Compound; Symmetry; Case; Functional; Remark; Result
monoclinic gallia; -; nitrogen-germanium pair (NO–GeGa), charge +1, spin 1/2, on the Ga site with 4 O at a mean 1.84 Å and the O site with 3 Ga at a mean 1.87 Å, about C1 symmetry, nucleus: Ga with 4 O at 1.82 to 1.87 Å, 3.39 Å from the atom with the most spin; r²SCAN on HSE06 geometries; -; "⁶⁹Ga quadrupole coupling constant -16.4 MHz; N↑ − N↓ in the atom's Voronoi cell -0.001 electrons"
a single Pd adatom on Cu(100); -; -; r²SCAN+rVV10; this method missed its lab check on barriers; "surface migration energy by the hopping mechanism, easiest direction 0.742 eV; barrier for replacement of a surface-layer atom by the adatom (exchange process) 0.951 eV"
amorphous In-Ga-Zn-O (In:Ga:Zn = 1:4:1); -; "O atom (bonded to 3 Ga; 2.85 Å from the defect) (the lower in coupling of 2 such) at an O vacancy holding one H (charge +1; as H on metal; the missing O was bonded to 3 Ga; nearest metals Ga at 1.7 Å, Ga at 1.9 Å, Ga at 2.4 Å, Ga at 3.6 Å and Ga at 3.8 Å)"; LAK on r²SCAN geometries; "such values missed their lab check; a learned potential made the glass"; ¹⁷O quadrupolar coupling constant C_Q 3.38 MHz
gas-phase proton-transfer reaction Ti(OH)2Cl2 + H2O → Ti(OH)3Cl + HCl; -; -; ωB97X-D3(BJ); -; "length of the newly formed Ti–O bond in the first product 1.78 Å; Mayer bond index for the Ti-O bond formed in the first product 1.10; Ti Hirshfeld charge (first product) 0.64 e; r(H–Cl) for the bond formed in the second product 1.28 Å; Mayer bond index for the H-Cl bond formed in the second product 0.99"
the reaction SiH3Cl* → SiH2Cl* + H* on Si-terminated CoSi2(111) precovered with 2.7 Me-amd per nm²; -; 1.49 nm² cell, Me-amd: N,N'-dimethylacetamidinate; r²SCAN+rVV10//rev-vdW-DF2; "the same calculation in rev-vdW-DF2 missed its lab check on clean surfaces' barriers; the layer rearranges into a lower form than its reference; the layer has a lower arrangement that the search missed; DFT didn't follow the whole path"; activation barrier for the back reaction starting from separately adsorbed products 1.73 eV
amorphous In-Ga-Zn-O (In:Ga:Zn = 2:1:1); -; "Ga atom (bonded to 4 O; 2.80 Å from the defect) at interstitial H (charge +1; as a hydroxyl; nearest metals Ga at 2.4 Å, Ga at 2.6 Å, Ga at 2.8 Å, In at 3.1 Å and Zn at 3.1 Å)"; r2SCAN meta-GGA; "not checked against measurements; a learned potential made the glass; without the cell's charged background, about 0.2 eV higher per unit of positive charge; with the core hole its sign may differ"; "initial-state Ga 1s core-level binding energy shift relative to the Ga average in the defect-free film 0.50 eV; initial-state Ga 1s core-level shift (CLS) from the same atom's binding energy in the pristine structure -0.06 eV"
ordered Hf0.5Zr0.5O2; Pc, monoclinic; hydrogen-tantalum pair (H_i–Ta_Hf), polar orthorhombic phase, Hf and Zr in alternate (001) planes, charge 0, atom: Zr with 7 O at 2.05 to 2.36 Å and 1 H at 2.15 Å, 2.2 Å from the defect; PBEsol ΔSCF on r²SCAN geometries; such values missed their lab check, which had only other elements; ΔBE(Zr 3d) vs. defect-free bulk -0.02 eV
ferroelectric orthorhombic hafnium dioxide; -; hydrogen-yttrium pair (H_i–Y_Hf), charge +1, spin 1/2, about C1 symmetry, nucleus: Hf with 7 O at 2.03 to 2.31 Å, 4.53 Å from the atom with the most spin; HSE06 hybrid DFT; "the electron may be partly the host's own; the isotropic part lacks core polarization"; "isotropic component of the ¹⁷⁷Hf hyperfine tensor 1.93 MHz; ¹⁷⁷Hf dipolar HFC A_dip (A∥ = A_iso + 2A_dip) 2.31 MHz"
gaseous Ru(CO)3(CNMe); -; name: tricarbonyl(methyl isocyanide)ruthenium; binary-encounter-Bethe (BEB) theory on G0W0 levels//ωB97X-D3(BJ); not checked against measurements; "ionization rate constant Kiz for Maxwellian electrons at Te = 2 eV 1.3e-15 m³/s; ionization rate constant Kiz for Maxwellian electrons at Te = 3 eV 7.2e-15 m³/s; ionization rate constant Kiz for Maxwellian electrons at Te = 5 eV 3.6e-14 m³/s; ionization rate constant Kiz for Maxwellian electrons at Te = 10 eV 1.6e-13 m³/s"
IrO2 (iridium dioxide); P4_2/mnm, tetragonal; rhenium diffusion via vacancies, Ir-substitutional, in a pair with V_Ir, rich limits at Δμi = 0 or zero vacancy formation energy, whichever is reached first, without other compounds; r2SCAN meta-GGA; "this method missed its lab check; a lower path may be missing; diffusion in real samples may be far faster"; "diffusion activation energy at the equilibrium vacancy concentration under Ir-rich conditions 8.16 eV; diffusion activation energy at the equilibrium vacancy concentration under O-rich conditions 5.30 eV"
wurtzite gallium(III) nitride; -; zinc-iron pair (ZnGa–FeGa), charge 0, spin 2, about C1 symmetry, nucleus: Zn with 4 N at 1.99 to 2.13 Å, part of the defect, 3.19 Å from the atom with the most spin; HSE06 hybrid DFT; -; "CQ(⁶⁷Zn) 27.0 MHz; asymmetry of the EFG tensor 0.37; N↑ − N↓ in the atom's Voronoi cell -0.011 electrons; site-projected net spin of s character (PAW sphere) 0.007 electrons; p contribution to the site's PAW-sphere spin magnetisation -0.003 electrons; d-projected spin magnetization within the atom's PAW sphere -0.017 electrons"
an O vacancy with added H and OH near the interface of SiO2 on the polar faces of 4H-SiC; -; 0.9 Å into the amorphous SiO2 from interface 1, the Si face, (0001), of 4H-SiC against SiO2; HSE06 hybrid DFT; "one site in one model; a lower structure may be missing; not checked against measurements"; "binding energy (positive if bound) relative to a free H atom and a free OH radical (charge +2 before and after) 8.72 eV; binding energy (positive if bound) relative to a free H atom and a free OH radical (charge +1 before and after) 8.65 eV; binding energy (positive if bound) relative to a free H atom and a free OH radical (charge 0 before and after) 6.28 eV; binding energy (positive if bound) relative to a free H atom and a free OH radical (Fermi level at the VBM of 4H-SiC) 8.72 eV; binding energy (positive if bound) relative to a free H atom and a free OH radical (Fermi level at mid-gap of 4H-SiC) 6.84 eV; binding energy (positive if bound) relative to a free H atom and a free OH radical (Fermi level at the CBM of 4H-SiC) 6.28 eV"
reaction Rh(Me-amd)(CO)2* → Rh(CO)2* + Me-amd* on Rh(111) precovered with 1.9 Me-amd per nm²; -; 1.57 nm² cell, Me-amd: N,N'-dimethylacetamidinate; RPBE//rev-vdW-DF2; "the saddle has no imaginary mode on a rigid slab; the saddle is mainly another motion than the bond's breaking; it binds differently on the clean surface"; transition-state energy relative to that on the clean surface, both referenced to the gas phase 0.60 eV
amorphous GaZnO_x (Ga/Zn = 1/2); -; "Zn atom (neighbours O at 1.89, 1.97, 2.01 and 2.02 Å; nearest metal Zn at 2.80 Å; 3.1 Å from the defect) at interstitial H (charge +1; as a hydroxyl; nearest metals Ga at 2.4 Å, Zn at 2.4 Å, Zn at 2.5 Å, Zn at 2.9 Å and Zn at 3.0 Å)"; LAK on r²SCAN geometries; "such values missed their lab check; a learned potential made the glass; includes a lasting rearrangement of the glass"; "⁶⁷Zn quadrupole coupling constant (C_Q) -21.8 MHz; asymmetry ηQ of the quadrupole coupling tensor 0.87"
amorphous In-Ga-Zn-O (In:Ga:Zn = 5:1:3); -; O atom (neighbours Zn at 1.91 Å (which has 4 O), In at 2.00 Å (4 O), In at 2.02 Å (5 O)), sample 5, generated by quenching, no defect introduced, smeared by 1 eV, energy axis anchored to the peak position measured for ZnO; r²SCAN with half a core hole; "not checked against measurements; a learned potential made the glass"; "O K-edge XAS peak cross-section (1st of 3 peaks) 0.67 Mb; O K-edge XANES peak height (absolute cross section, 2nd of 3 peaks) 1.17 Mb; maximum cross-section of the 3rd of 3 peaks in the O K-edge absorption spectrum 0.49 Mb"
W (tungsten); Pm-3n, cubic; boron interstitial (B_i), B2H6 and H2 partial pressures of 1 bar each, compound formation neglected; RPBE on rescaled r²SCAN geometries; the same calculation in r2SCAN missed its lab check on heats of solution; "log₁₀ solubility of B (B/host atomic ratio) at 100 °C -17.4; log₁₀ solubility of B (B/host atomic ratio) at 400 °C -7.1; log₁₀ solubility of B (B/host atomic ratio) at 800 °C -2.3"
amorphous InGaO_x (In/Ga = 1/2); -; O atom (bonded to 2 In and 1 Ga at 1.77 to 2.11 Å), no defects, quench #7; r²SCAN with semicore states; "such values missed their lab check; a learned potential made the glass; the sign means little, as η is near 1"; ¹⁷O quadrupolar coupling constant C_Q -4.23 MHz
α-cristobalite SiO2(101) surface with 4.9 single silanol groups per nm²; -; "C atom (in C8H21HfN2O2; bonded to 3 H and N; one of 2 alike) of the adsorbed product of the step O-Hf(NEtMe)3* + glycol → O-Hf(NEtMe)2(OCH2CH2OH)* + HNEtMe (earlier: Hf(NEtMe)4 binds at O-H and loses NEtMe as HNEtMe), surface concentration Γ = 0.61 nm⁻²"; HSE06 ΔSCF on r²SCAN+rVV10 geometries; "not checked against measurements; the product may have lower forms"; C 1s core-level shift (CLS) vs. C bonded to 3 H and N in gas-phase TEMAH, averaged over 4 such atoms 0.11 eV
amorphous In-Ga-Zn-O (In:Ga:Zn = 1:3:2); -; "O atom (bonded to 1 In, 2 Ga and 1 Zn; 3.41 Å from the defect) at interstitial H (charge +1; as a hydroxyl; nearest metals Ga at 2.4 Å, Zn at 2.6 Å, Ga at 2.7 Å, Ga at 2.9 Å and Zn at 3.0 Å)"; r2SCAN meta-GGA; "not checked against measurements; a learned potential made the glass; without the cell's charged background, about 0.2 eV higher per unit of positive charge; with the core hole its sign may differ"; "initial-state O 1s core-level binding energy shift relative to the O average in the defect-free film -0.03 eV; initial-state O 1s core-level shift (CLS) from the same atom's binding energy in the pristine structure 0.01 eV"
fourth intermediate in the aqueous cleavage of the Si-N bond of SiF3-NHSi(NH2)3 (a cluster model of silicon nitride) by F⁻; -; "3 further explicit waters, etchant at 1 mol/L, associative path; at this point: adduct"; ωB97M-V/SMD//B3LYP-D4; -; "Wiberg bond order between the central Si and the leaving N 0.40; net atomic charge of the silicon centre from intrinsic atomic orbitals 1.96 e; IAO charge on the leaving N -0.94 e; Si–O Wiberg index for the newly created bond 0.57"
parallel-stacked bilayer H-WTe2 (AbA BcB); -; stacking listed bottom to top, anions in uppercase; rev-vdW-DF2; not checked against measurements; "dipole potential step (upper vacuum relative to lower vacuum) -56.3 mV; rigid-layer shear mode frequency 14.1 1/cm; ω_LBM (rigid layers) 22.0 1/cm; VB1–VB2 splitting at K 71 meV; electrostatic potential offset Δφ of the upper layer relative to the lower (averaged over atomic positions) -53.8 mV"
OsSi (osmium monosilicide); Pm-3m, cubic; isolated 0.83 nm thick (110) slab, thickness of 4 atomic planes; RPBE on rescaled r²SCAN geometries; not checked against measurements; "energy per atom relative to the bulk crystal at 0 K 0.310 eV per atom; (E − E_bulk)/A at 0 K (A the nominal surface area) 1.59 J/m^2"
TiN(001)/a-Al2O3/TiN(001) MIM structure with 5.2 added oxygen atoms per nm²; -; "Al atom (bonded to 4 O at 1.73 to 1.98 Å; 2.1 Å from the defect's centre; 3.6 Å into the amorphous Al2O3 from the electrode's outer plane) at an O vacancy (2.1 Å into the amorphous Al2O3 from the electrode's outer plane) in a stack"; PBEsol ΔSCF on r²SCAN geometries; "atoms' shifts narrowly missed their lab check; one small model of the interface; the stack has a lower, rebuilt form; the frozen core made Al's shifts 12% off in test molecules"; "ΔBE (Al 2p, same atom, with defect minus without) 0.88 eV; initial-state part of the defect-induced Al 2p BE shift (same atom, with vs. without the defect) 1.06 eV; final-state contribution to the Al 2p core-level shift relative to the same atom without the defect -0.18 eV"
HfB2 (hafnium diboride); P6/mmm, hexagonal; AlB2-type, (0001)[2-1-10] shear, other stress components relaxed; r2SCAN meta-GGA; -; stiffness of the softest long-wavelength acoustic mode at a shear strain of 24.5% 27.7 GPa
bare (001) surface of C54-TiSi2; -; "Ta atom (in F4Ta; bonded to 4 F, and to 2 Si of the surface) of reacted TaF5 (split into F4Ta (on Si and Ti) and F (on Ti)), surface concentration Γ = 0.64 nm⁻²"; RPBE ΔSCF on r²SCAN+rVV10 geometries; "its lab check passed, but had no case like this; the thin slab distorts; the surface is metastable, as it has a lower form; its calibration, in a metal, may not carry over; other products may be lower; less sure for a transition metal in a compound"; BE(Ta 4f7/2) relative to the Fermi edge with single-line experimental calibration 24.35 eV
Mo; Im-3m; Mn-C pair (Mn on Mo's site and interstitial C), 108-site supercell, 1.85 Å apart, sharing 4 host neighbours, C beside 5 Mo; r2SCAN meta-GGA; "not checked against measurements; the functionals find different magnetic states; this functional magnetizes the host in some of these cells, perhaps spuriously; the interaction reaches far, so further shells and periodic images may matter"; binding energy (positive for attraction) 0.744 eV
Ni3Si; Pm-3m; dissolved Be, rich limits set by the pure elements or spontaneous vacancies, ignoring other compounds; RPBE on r²SCAN geometries; not checked against measurements; "equilibrium interstitial diffusion activation energy Q in the Ni-rich limit, measured from its lowest-energy site 3.17 eV; equilibrium interstitial diffusion activation energy Q in the Si-rich limit, measured from its lowest-energy site 3.36 eV"
1L CuInP2Se6 (CuInP2S6 prototype); -; fixed-cell homogeneous polarization reversal path at a biaxial strain of +4%; DFT (PBEsol); not checked against measurements; switching energy barrier 130.65 meV per 10-atom cell
Al(N(CH3)2)I adsorbed on Al-terminated D023-ZrAl3(110); -; -; rev-vdW-DF2; -; "nearest surface Zr distance from adsorbate Al 2.72 Å; shortest Al_ads–Al_surf distance 2.79 Å; nearest surface Al distance from adsorbate N 2.04 Å; intramolecular Al–N bond length of the adsorbed species 1.96 Å; intramolecular C–N bond length of the adsorbed species 1.48 Å; intramolecular Al–I bond length of the adsorbed species 2.58 Å"
amorphous In-Zn oxide (In:Zn = 5:1); -; "In atom (bonded to 5 O and 1 H; to 6 O without the defect; 2.12 Å from the defect) at an O vacancy holding one H (charge +1; as H on metal; the missing O was bonded to 3 In and 1 Zn; nearest metals In at 2.1 Å, In at 2.2 Å, In at 2.6 Å, Zn at 3.3 Å and In at 3.4 Å)"; LAK on r²SCAN geometries; "such values missed their lab check, which had only other elements; a learned potential made the glass; the sign means little, as η is near 1"; indium-115 quadrupolar coupling C_Q -218 MHz
pristine GaAs(110); -; "etch step *AsH + HBr(g) → Br (on 1 Ga) + *AsH-H (HBr splitting its H-Br bond; once the site has reacted with 1 HBr), 1.35 nm² slab model"; RPBE//r²SCAN+rVV10; not checked against measurements; energy change on forming the product from the separated reactants -0.01 eV
β-Si3N4(0001) surface with 6.0 NH2/nm² and 6.0 NH/nm²; -; reaction N-H* + Mn(EtCp)2 → N-Mn(EtCp)* + EtCpH (first ligand exchange), lateral cell area of 1.50 nm²; HSE06-D3(BJ)//r²SCAN+rVV10; not checked against measurements; desorption energy E_des (gaseous product) 0.29 eV